{"formula": "a-InGaZnO₄ (low density, 4.75 g/cc)", "case": "O atom (bonded to 3 In and 1 Zn; 3.75 Å from the defect) at an O vacancy holding one H (charge +1; as H on metal; the missing O was bonded to 1 In, 1 Ga and 2 Zn; nearest metals Zn at 1.7 Å, Zn at 1.9 Å, Ga at 2.2 Å, In at 2.5 Å and Zn at 3.1 Å)", "xc": "HSE06 on r²SCAN geometries", "remark": "such values missed their lab check; a learned potential made the glass; the sign means little, as η is near 1", "¹⁷O quadrupolar coupling constant C_Q [MHz]": 2.93}
{"formula": "OH/H-terminated GaAs(110) (one OH on each top-layer Ga, one H on each top-layer As)", "case": "O atom (in ClMoO2; bonded to Mo; one of 2 alike) of the adsorbed product of the step O-H* + MoO2Cl2 → O-MoO2Cl* + HCl, coverage 0.74 per nm²", "xc": "r²SCAN ΔSCF on r²SCAN+rVV10 geometries", "remark": "its lab check passed, but had no case like this; the surface is metastable, as it has a lower form; the product may have lower forms; less sure, as electrons probably drifted into a level that the hole pulls down", "O 1s core-level binding energy (CLBE, from the surface's pre-adsorption vacuum level, aligned to one measured peak) [eV]": 535.72}
{"formula": "decomposition of chemisorbed or physisorbed CH₃C(N)N to surface-bound CH₃CN and N on Al/Co-terminated CoAl(110)", "xc": "harmonic transition-state theory on r²SCAN+rVV10//rev-vdW-DF2", "remark": "the same calculation in rev-vdW-DF2 missed its lab check on barriers; the slab's lower magnetic state isn't used", "log10(kf/s⁻¹) at 200 °C": 1.5, "log10(kf/s⁻¹) at 300 °C": 3.7, "log10(kf/s⁻¹) at 400 °C": 5.2, "log10 of the reverse rate constant in s⁻¹ at 300 °C, per site at unit coverages": -3.2}
{"formula": "amorphous phase of In-Ga-Zn-O with 4:1:1 cation stoichiometry", "case": "O atom (bonded to 2 In and 1 Ga; to 3 In and 1 Ga without the defect; 3.48 Å from the defect) at an O vacancy (charge +2; the missing O was bonded to 2 In and 2 Zn; nearest metals In at 2.0 Å, Zn at 2.4 Å, In at 2.7 Å, Zn at 2.8 Å and In at 3.4 Å)", "xc": "LAK on r²SCAN geometries", "remark": "such values missed their lab check; a learned potential made the glass; includes a lasting rearrangement of the glass", "¹⁷O quadrupolar coupling constant C_Q [MHz]": 5.02}
{"formula": "monolayer h-BN", "case": "reaction HfCl4 → HfCl3* + Cl* (dissociative adsorption), 1.35 nm² cell", "xc": "rev-vdW-DF2//r²SCAN+rVV10", "remark": "not checked against measurements", "pre-reaction adsorption energy (negative = energetically favorable) [eV]": -0.40, "product energy relative to the isolated reactants [eV]": 2.00}
{"formula": "bare W(110)", "case": "reaction [S]* + Mo(MeCp)(CO)2(NO) → [S]Mo(MeCp)(CO)(NO)* + CO (Mo(MeCp)(CO)2(NO) = dicarbonyl(methylcyclopentadienyl)(nitrosyl)molybdenum) at a full inhibitor layer of butanethiol (bound by BuSH → C4H9* + S* + ½ H2; 2.7 per nm²), 1.48 nm² cell", "xc": "r²SCAN+rVV10", "remark": "not checked against measurements", "ΔE‡ relative to the separated reactants [eV]": 0.91, "reaction barrier from the adsorbed state [eV]": 1.71, "final-state energy with products adsorbed, relative to reactants at infinite separation [eV]": -1.31, "E(separated products) − E(separated reactants) [eV]": 0.87}
{"formula": "gas-phase dissociative ionization e⁻ + Mo(O)EtCl → Mo(O)Et + Cl⁺ + 2 e⁻", "xc": "B2GP-PLYP-D3(BJ)//ωB97X-D3(BJ)", "remark": "not checked against measurements; a ground state's spin is unsure", "thermochemical onset at 0 K [eV]": 17.66}
{"formula": "aqueous conversion of [Ru(OH)4(H2O)2] (octahedral, triplet) to [Ru(OH)4(H2O)2] (octahedral, singlet)", "xc": "LC-ωPBE-D3(BJ)/SMD//B3LYP-D4 with no outer waters", "remark": "not checked against measurements", "standard-state Gibbs free energy change (25 °C) [kJ/mol]": 38.4}
{"formula": "the reaction Rh(C2H4)2(acac)(g) + 43/2 O3(g) → Rh(s) + 7 CO2(g) + 2 CO(g) + 43/2 O2(g) + 15/2 H2O(g)", "case": "acac: acetylacetonate", "xc": "RPBE//rev-vdW-DF2", "remark": "this method missed its lab check, putting depositions too far uphill", "electronic energy change of the reaction, ΔE [eV]": -74.28, "thermodynamic driving force as ΔG of reaction at 200 °C, each gas at 1 bar [eV]": -84.86, "thermodynamic driving force as ΔG of reaction at 300 °C, each gas at 1 bar [eV]": -87.11, "thermodynamic driving force as ΔG of reaction at 400 °C, each gas at 1 bar [eV]": -89.30}
{"formula": "HfF₄(100) slab with one more HfF₄ unit", "case": "reaction HfI* + 3 F* → HfF3I(g) at the added Hf atom (originally bonded to 6 F), 1.52 nm² cell", "xc": "rev-vdW-DF2//r²SCAN+rVV10", "remark": "not checked against measurements", "desorption energy of the volatile etch product [eV]": 1.38}
{"formula": "monoclinic zirconia", "case": "Cr-for-Zr substitution (CrZr), net spin 2 μB at charge 0 and 3 μB at charge -1", "xc": "HSE06", "(0/−) level relative to the valence band maximum [eV]": 1.54, "(0/−) level's depth below the conduction band minimum [eV]": 3.75}
{"formula": "zinc-blende boron phosphide", "sg": "F4̄3m", "case": "In-for-B substitution (InB)", "xc": "r²SCAN", "distance between In and its nearest neighbor P in the 0 charge state [angstrom]": 2.30, "In off-site displacement, q = 0 [angstrom]": 0.05}
{"formula": "monoclinic HfO2", "sg": "P21/c", "case": "Sn on Hf's site, charge -1, spin 1/2, about C1 symmetry, nucleus: O with 3 Hf at 2.11 to 2.20 Å and 1 Sn at 2.37 Å, 2.37 Å from the atom with the most spin", "xc": "DD-PBE0 on HSE06 geometries", "remark": "this charge is never the stable one", "isotropic hyperfine parameter a for ¹⁷O [MHz]": -50.6, "electron–nuclear dipolar coupling constant T for ¹⁷O (A∥ = A_iso + 2T) [MHz]": -7.57, "¹⁷O NQCC [MHz]": -0.72, "site spin magnetisation (Voronoi-cell integration) [electrons]": 0.063}
{"formula": "structurally amorphous IrAl", "case": "melt-quenched", "xc": "PBEsol", "remark": "a learned potential made the glass", "mass density [g/cm³]": 12.6, "volume change from the Pm-3m crystal with as many atoms (uncertain by 0.5 points or more) [%]": 8.2}
{"formula": "SiF₂I + I⁺ + 2e⁻ channel in the electron ionization of gas-phase SiF₂I₂", "xc": "ωB97M-V//ωB97X-D3(BJ)", "remark": "not checked against measurements", "thermochemical onset at 0 K [eV]": 13.48}
{"formula": "H at an interstitial site in amorphous In-Ga-Zn oxide (In:Ga:Zn = 10:1:1 at. ratio)", "case": "177-atom sample no. 6", "xc": "HSE06 (relaxed in HSE06) + transition-state theory with r²SCAN prefactors", "remark": "a learned potential made the glass; the activation energy is too high, to judge by measurements", "activation energy for defect diffusion (charge +1, 100–400 °C) [eV]": 1.22, "log₁₀(D₀ / cm² s⁻¹) for charge state +1, 100–400 °C": -1.1}
{"formula": "product-side complex on the gas-phase ligand-exchange pathway from MoO₂I₂ + Al(CH₃)₃ to MoO₂(CH₃)I + Al(CH₃)₂I", "case": "singlet", "xc": "PW6B95-D3(BJ)//ωB97X-D3(BJ)", "remark": "not checked against measurements", "ΔH(298 K) relative to separated reactants [kJ/mol]": -126.0}
{"formula": "Ga₂O₃ in non-crystalline form", "case": "one H2O molecule, at one cell's lowest site, centred 2.3 Å from the nearest atom of the undisturbed glass, closest contact H to O 1.68 Å", "xc": "PBE0-D3(BJ) on r²SCAN+rVV10 geometries", "remark": "not checked against measurements; a learned potential made the glass; for the intact gas, which may also react with the glass", "solution energy E_sol (gas-phase reference, negative = bound) [eV]": -0.73}
{"formula": "amorphous In-Ga-Zn oxide (In:Ga:Zn = 4:2:3)", "case": "metal with a share of the trapped electrons at an O vacancy holding one H (charge -1; with two electrons trapped on metals)", "xc": "HSE06 ΔSCF on r²SCAN geometries", "remark": "not checked against measurements; a learned potential made the glass; without the cell's charged background, about 0.2 eV higher per unit of positive charge; most sites may ionize in a larger cell; some sites include a lasting rearrangement of the glass; most sites are probably less stable than at charge +1", "In 3d binding energy minus its mean value in the defect-free film (averaged over 18 In sites) [eV]": -0.44, "In 3d XPS binding-energy shift from the element's average in the defect-free film (lowest of 18 sites occupied by In) [eV]": -1.13, "ΔBE(In 3d) relative to the In mean in the defect-free film (max of 18 In sites) [eV]": 0.19, "mean In 3d binding energy of the 6 sites bound to 3 O minus that of all In atoms in the defect-free film [eV]": -0.54, "average In 3d binding energy of the 3 sites bonded to 3 O and 1 H minus the average for In in the defect-free film [eV]": -0.14, "mean In 3d binding energy of the 7 sites bound to 4 O minus that of all In atoms in the defect-free film [eV]": -0.40}
{"formula": "product-side complex on the gas-phase ligand-exchange pathway from NbF₅ + TiCl₄ to NbClF₄ + TiCl₃F", "case": "singlet", "xc": "PW6B95-D3(BJ)//ωB97X-D3(BJ)", "remark": "not checked against measurements", "ΔH(298 K) relative to separated reactants [kJ/mol]": -43.6}
{"formula": "bare TiN(100)", "case": "reaction OctSH → C8H17S* + H* (by S-H scission, on the surface's metal atoms; OctSH = 1-octanethiol), 1.78 nm² cell", "xc": "r²SCAN+rVV10", "remark": "a structure isn't fully relaxed; crowded by its periodic images", "dTS(S–H) of the bond cleaved in the reaction [angstrom]": 1.76, "lower bound on the saddle-point imaginary frequency [cm^-1]": 1002, "zero-point energy correction to the transition-state energy relative to the separated reactants [eV]": -0.14}
{"formula": "an extra Ti atom in amorphous TaN", "case": "relaxed from the largest voids, mean over sites", "xc": "PBEsol on r²SCAN geometries", "remark": "the same calculation in r2SCAN missed its lab check; a learned potential made the glass; single hops understate the barrier to diffusion", "lowest barrier for a single hop [eV]": 1.64, "E_sol(TS) of the lowest-barrier hop, ref. bulk Ti [eV]": 0.19}
{"formula": "C₂H₂ adsorbed on the Cu (111) facet", "xc": "RPBE//rev-vdW-DF2", "remark": "the same calculation in rev-vdW-DF2 missed its lab check on binding energies", "adsorption free energy in the harmonic approximation at 200 °C and 10 Pa [eV]": 0.47, "adsorption free energy in the harmonic approximation at 300 °C and 10 Pa [eV]": 0.72, "adsorption free energy in the harmonic approximation at 400 °C and 10 Pa [eV]": 0.97}
{"formula": "freestanding Hf₀.₅Zr₀.₅O₂ membrane with (111) faces and 2 cation layers, derived from the monoclinic P21/c polymorph", "case": "Hf and Zr in alternate planes, bare", "xc": "HSE06 on r²SCAN+rVV10 geometries", "remark": "this method missed its lab check; the k-mesh can miss a band edge", "E_vac − E_VBM(bulk) averaged over both surfaces [eV]": 7.97}
{"formula": "GaN(0001̄)-(2×2)-Ga_ad, clean surface", "case": "reaction GeH4(g) → GeH3* + H* (dissociative adsorption; GeH3 goes to the Ga adatom and H to the N rest atom) at an adatom and the nearest rest atom (bare Ga and bare N), 1.05 nm² cell", "xc": "r²SCAN+rVV10", "ZPE(adsorbed state before reaction) − ZPE(separated reactants) [eV]": 0.02, "zero-point energy correction to the reaction energy from the separated reactants to the product [eV]": 0.14}
{"formula": "(101) facet of SiO₂ (α-cristobalite) terminated by NH₂ at an areal density of 4.9 nm⁻²", "case": "band of the wag of NH2 bonded to Si (mixed with the Si-N stretch of NH2 bonded to Si; 2 modes per cell) at the reacting site after the step N-H* + HfCl4 → N-HfCl3* + HCl, 1.6 nm² cell", "xc": "r²SCAN+rVV10", "remark": "one of several forms of this termination; the product may have lower forms; less sure, as it couples to atoms that were held", "share of the assigned vibration in the band [%]": 70}
{"formula": "beta-silicon nitride", "case": "N antisite on the Si site (NSi), charge -3", "xc": "r²SCAN", "remark": "such values missed their lab check; the frozen core may make Si's shifts 10 to 20% too large", "Si 2p EB(defective) − EB(pristine) in the initial-state picture for an atom 3.5 Å from the defect centre [eV]": -2.34, "Si 2p EB(defective) − EB(pristine) in the initial-state picture for an atom 3.8 Å from the defect centre [eV]": -2.35}
{"formula": "wurtzite beryllium oxide", "case": "In-for-Be substitution (InBe), charge +1, no free-carrier scattering, 1e20 defects/cm³, averaged over directions", "xc": "r²SCAN + T-matrix and Boltzmann transport", "remark": "this method missed its lab check on dopants that give free carriers; the defect's scattering is probably a little low", "300 K lattice thermal conductivity with phonon MFPs boundary-limited to 20 nm [W m⁻¹ K⁻¹]": 43.1, "300 K lattice thermal conductivity with phonon MFPs boundary-limited to 100 nm [W m⁻¹ K⁻¹]": 88.8, "300 K lattice thermal conductivity with phonon MFPs boundary-limited to 1000 nm [W m⁻¹ K⁻¹]": 126}
{"formula": "aqueous cleavage of the Si-N bond of Si(NH2)2-NH in the ring Si(NH2)2NH(SiH2NH)2 (a cluster model of silicon nitride) by HF with H3O⁺", "case": "3 further explicit waters, etchant at 1 mol/L, its parts already together, associative path", "xc": "B3LYP-D4/C-PCM", "remark": "this method missed its lab check; probably overstates the barrier, as another protonated group would leave first; another path, with a much lower barrier, may be taken instead; ωB97M-V's Si-N barriers are far below those from measured etch rates", "Gibbs free energy increase at 25 °C between the two points that define the ωB97M-V barrier [kJ/mol]": 22.1}
{"formula": "silicon (Si)", "sg": "Fd3̄m", "case": "1/6[112̄](111) slip, in the glide set, with 2×10²⁰ free holes per cm³", "xc": "PBEsol on r²SCAN geometries", "remark": "not checked against measurements", "unstable stacking energy, atoms relaxed only perpendicular to the fault plane [mJ/m²]": 1709, "γ-surface energy at the full slip vector, atoms relaxed only perpendicular to the slip plane [mJ/m²]": 30.7}
{"formula": "amorphous phase of In-Ga-Zn-O with 3:1:2 cation stoichiometry", "case": "Ga atom (bonded to 4 O; 3.42 Å from the defect) at an O vacancy holding two H (charge +2; as one H on metal and a hydroxyl; the missing O was bonded to 1 In, 1 Ga and 2 Zn; nearest metals Zn at 1.7 Å, Ga at 2.0 Å, Zn at 2.1 Å, In at 3.0 Å and Ga at 3.4 Å)", "xc": "r²SCAN", "remark": "not checked against measurements; a learned potential made the glass; includes a lasting rearrangement of the glass; without the cell's charged background, about 0.2 eV higher per unit of positive charge; with the core hole its sign may differ", "Ga 1s BE shift (initial state only) vs. mean Ga BE of the defect-free film [eV]": 0.05, "initial-state gallium 1s core-electron binding energy minus that of the same atom without the defect [eV]": 0.02}
{"formula": "Lu-doped wurtzite AlN with Lu on 16.7% of cation sites", "case": "(0001) film at +1% biaxial strain, one quasi-random Al40Lu8N48 cell, single domain", "xc": "r²SCAN+rVV10", "remark": "this method missed its lab check", "piezoelectric modulus d33,f of a laterally clamped film along the surface normal [pm/V]": 7.78}